Simulation summary

CdZnSb3As (P2_1/c) by AMSET without the carriers' screening of phonons (r2SCAN's bands fitted to HSE06's, with spin-orbit coupling) -> μ_n at 600 K from AMSET 257 cm²/Vs, (S²σ)_max (n-type, T = 600 K, AMSET) 24.1 μW/(cm K²), AMSET thermopower at n = 10¹⁹ cm⁻³ and T = 600 K -273 uV/K, maximum n-type thermoelectric figure of merit at 600 K for an assumed κ_L 0.94, electron mobility μ_e at 600 K along the second-highest-mobility axis (AMSET) 175 cm²/Vs, intrinsic electron–polar-phonon scattering rate at 600 K 22.3 per ps
BaHgCdSb2 (Pnma), temperature: 600, bands: hse06, carriers: electrons, doping: 19 by AMSET without the carriers' screening of phonons (r2SCAN's bands fitted to HSE06's, with spin-orbit coupling) -> μ_n at 600 K from AMSET 180 cm²/Vs, electron mobility μ_e at 600 K along the second-highest-mobility axis (AMSET) 217 cm²/Vs, fraction of electron scattering due to polar phonons in the pure crystal at 600 K 96 %, intrinsic electron–polar-phonon scattering rate at 600 K 49.4 per ps, μ_n from AMSET at 600 K and 10¹⁹ electrons/cm³ 150 cm²/Vs, electrical conductivity σ calculated with AMSET for 10¹⁹ cm⁻³ electron doping at 600 K 249 S/cm
HgZnSnTe4 (I-4), temperature: 600, carriers: electrons, doping: 19 by AMSET, without screening, in r2SCAN with spin-orbit coupling -> μ_n at 600 K from AMSET 35 cm²/Vs, AMSET thermopower at n = 10¹⁹ cm⁻³ and T = 600 K -377 uV/K, (S²σ)_max (n-type, T = 600 K, AMSET) 15.2 μW/(cm K²)
ScGe2SbTe6 (R3), temperature: 600, bands: hse06, carriers: electrons, doping: 19 by AMSET without the carriers' screening of phonons (r2SCAN's bands fitted to HSE06's, with spin-orbit coupling) -> μ_n at 600 K from AMSET 12 cm²/Vs, electron mobility μ_e at 600 K along the second-highest-mobility axis (AMSET) 17 cm²/Vs, fraction of electron scattering due to polar phonons in the pure crystal at 600 K 97 %, intrinsic electron–polar-phonon scattering rate at 600 K 141.4 per ps, μ_n from AMSET at 600 K and 10¹⁹ electrons/cm³ 11 cm²/Vs, electrical conductivity σ calculated with AMSET for 10¹⁹ cm⁻³ electron doping at 600 K 17 S/cm
As2SeS2 (P2_1/c) by AMSET without the carriers' screening of phonons (r2SCAN's bands fitted to HSE06's, with spin-orbit coupling) -> μ_n at 600 K from AMSET 23 cm²/Vs, (S²σ)_max (n-type, T = 600 K, AMSET) 6.8 μW/(cm K²), AMSET thermopower at n = 10¹⁹ cm⁻³ and T = 600 K -341 uV/K, maximum n-type thermoelectric figure of merit at 600 K for an assumed κ_L 0.33, electron mobility μ_e at 600 K along the second-highest-mobility axis (AMSET) 13 cm²/Vs, intrinsic electron–polar-phonon scattering rate at 600 K 122.1 per ps
ordered ZnTe0.8S0.2 (Imm2) by AMSET without the carriers' screening of phonons (r2SCAN's bands fitted to HSE06's, with spin-orbit coupling) -> μ_n at 600 K from AMSET 152 cm²/Vs, (S²σ)_max (n-type, T = 600 K, AMSET) 4.7 μW/(cm K²), AMSET thermopower at n = 10¹⁹ cm⁻³ and T = 600 K -165 uV/K, maximum n-type thermoelectric figure of merit at 600 K for an assumed κ_L 0.24, electron mobility μ_e at 600 K along the second-highest-mobility axis (AMSET) 155 cm²/Vs, intrinsic electron–polar-phonon scattering rate at 600 K 62.2 per ps
Se8S (C2) by AMSET without the carriers' screening of phonons (r2SCAN's bands fitted to HSE06's, with spin-orbit coupling) -> μ_n at 600 K from AMSET 70 cm²/Vs, (S²σ)_max (n-type, T = 600 K, AMSET) 5.9 μW/(cm K²), AMSET thermopower at n = 10¹⁹ cm⁻³ and T = 600 K -251 uV/K, maximum n-type thermoelectric figure of merit at 600 K for an assumed κ_L 0.30, electron mobility μ_e at 600 K along the second-highest-mobility axis (AMSET) 55 cm²/Vs, intrinsic electron–polar-phonon scattering rate at 600 K 34.3 per ps
MgSb2 (I4_122), temperature: 600, bands: hse06, carriers: electrons, doping: 19 by AMSET without the carriers' screening of phonons (r2SCAN's bands fitted to HSE06's, with spin-orbit coupling) -> μ_n at 600 K from AMSET 128 cm²/Vs, electron mobility μ_e at 600 K along the second-highest-mobility axis (AMSET) 154 cm²/Vs, fraction of electron scattering due to polar phonons in the pure crystal at 600 K 82 %, intrinsic electron–polar-phonon scattering rate at 600 K 43.0 per ps, μ_n from AMSET at 600 K and 10¹⁹ electrons/cm³ 104 cm²/Vs, electrical conductivity σ calculated with AMSET for 10¹⁹ cm⁻³ electron doping at 600 K 167 S/cm
LuAgMgTe3 (R3m), temperature: 600, bands: hse06, carriers: electrons, doping: 19 by AMSET without the carriers' screening of phonons (r2SCAN's bands fitted to HSE06's, with spin-orbit coupling) -> μ_n at 600 K from AMSET 14 cm²/Vs, electron mobility μ_e at 600 K along the second-highest-mobility axis (AMSET) 22 cm²/Vs, fraction of electron scattering due to polar phonons in the pure crystal at 600 K 96 %, intrinsic electron–polar-phonon scattering rate at 600 K 221.9 per ps, μ_n from AMSET at 600 K and 10¹⁹ electrons/cm³ 13 cm²/Vs, electrical conductivity σ calculated with AMSET for 10¹⁹ cm⁻³ electron doping at 600 K 21 S/cm
Ag3Cu5O4 (C2/m), temperature: 600, bands: hse06, carriers: electrons, doping: 19 by AMSET without the carriers' screening of phonons (r2SCAN's bands fitted to HSE06's, with spin-orbit coupling) -> μ_n at 600 K from AMSET 10 cm²/Vs, electron mobility μ_e at 600 K along the second-highest-mobility axis (AMSET) 9 cm²/Vs, fraction of electron scattering due to polar phonons in the pure crystal at 600 K 85 %, intrinsic electron–polar-phonon scattering rate at 600 K 137.3 per ps, μ_n from AMSET at 600 K and 10¹⁹ electrons/cm³ 9 cm²/Vs, electrical conductivity σ calculated with AMSET for 10¹⁹ cm⁻³ electron doping at 600 K 14 S/cm
Sn2Se3 (tin sesquiselenide) (Pnma), temperature: 600, bands: hse06, carriers: electrons, doping: 19 by AMSET without the carriers' screening of phonons (r2SCAN's bands fitted to HSE06's, with spin-orbit coupling) -> μ_n at 600 K from AMSET 20 cm²/Vs, electron mobility μ_e at 600 K along the second-highest-mobility axis (AMSET) 15 cm²/Vs, fraction of electron scattering due to polar phonons in the pure crystal at 600 K 94 %, intrinsic electron–polar-phonon scattering rate at 600 K 149.9 per ps, μ_n from AMSET at 600 K and 10¹⁹ electrons/cm³ 19 cm²/Vs, electrical conductivity σ calculated with AMSET for 10¹⁹ cm⁻³ electron doping at 600 K 31 S/cm
CsNaSn2Sb2 (R3m) by AMSET without the carriers' screening of phonons (r2SCAN's bands fitted to HSE06's, with spin-orbit coupling) -> μ_n at 600 K from AMSET 92 cm²/Vs, (S²σ)_max (n-type, T = 600 K, AMSET) 38.6 μW/(cm K²), AMSET thermopower at n = 10¹⁹ cm⁻³ and T = 600 K -374 uV/K, maximum n-type thermoelectric figure of merit at 600 K for an assumed κ_L 1.25, electron mobility μ_e at 600 K along the second-highest-mobility axis (AMSET) 111 cm²/Vs, intrinsic electron–polar-phonon scattering rate at 600 K 55.2 per ps
ordered CdTe0.8S0.2 (R3m) by AMSET without the carriers' screening of phonons (r2SCAN's bands fitted to HSE06's, with spin-orbit coupling) -> μ_n at 600 K from AMSET 137 cm²/Vs, (S²σ)_max (n-type, T = 600 K, AMSET) 3.3 μW/(cm K²), AMSET thermopower at n = 10¹⁹ cm⁻³ and T = 600 K -147 uV/K, maximum n-type thermoelectric figure of merit at 600 K for an assumed κ_L 0.18, electron mobility μ_e at 600 K along the second-highest-mobility axis (AMSET) 137 cm²/Vs, intrinsic electron–polar-phonon scattering rate at 600 K 77.2 per ps
Ca2AuP (P2_1/m), temperature: 600, bands: hse06, carriers: electrons, doping: 19 by AMSET without the carriers' screening of phonons (r2SCAN's bands fitted to HSE06's, with spin-orbit coupling) -> μ_n at 600 K from AMSET 63 cm²/Vs, electron mobility μ_e at 600 K along the second-highest-mobility axis (AMSET) 22 cm²/Vs, fraction of electron scattering due to polar phonons in the pure crystal at 600 K 96 %, intrinsic electron–polar-phonon scattering rate at 600 K 79.9 per ps, μ_n from AMSET at 600 K and 10¹⁹ electrons/cm³ 54 cm²/Vs, electrical conductivity σ calculated with AMSET for 10¹⁹ cm⁻³ electron doping at 600 K 87 S/cm
Tl2InGaTe4 (P4/nbm) by AMSET without the carriers' screening of phonons (r2SCAN's bands fitted to HSE06's, with spin-orbit coupling) -> μ_n at 600 K from AMSET 21 cm²/Vs, (S²σ)_max (n-type, T = 600 K, AMSET) 18.5 μW/(cm K²), AMSET thermopower at n = 10¹⁹ cm⁻³ and T = 600 K -411 uV/K, maximum n-type thermoelectric figure of merit at 600 K for an assumed κ_L 0.70, electron mobility μ_e at 600 K along the second-highest-mobility axis (AMSET) 19 cm²/Vs, intrinsic electron–polar-phonon scattering rate at 600 K 196.1 per ps
ZnGaON (Pmc2_1) by AMSET without the carriers' screening of phonons (r2SCAN's bands fitted to HSE06's, with spin-orbit coupling) -> μ_n at 600 K from AMSET 85 cm²/Vs, (S²σ)_max (n-type, T = 600 K, AMSET) 2.9 μW/(cm K²), AMSET thermopower at n = 10¹⁹ cm⁻³ and T = 600 K -175 uV/K, maximum n-type thermoelectric figure of merit at 600 K for an assumed κ_L 0.15, electron mobility μ_e at 600 K along the second-highest-mobility axis (AMSET) 86 cm²/Vs, intrinsic electron–polar-phonon scattering rate at 600 K 87.0 per ps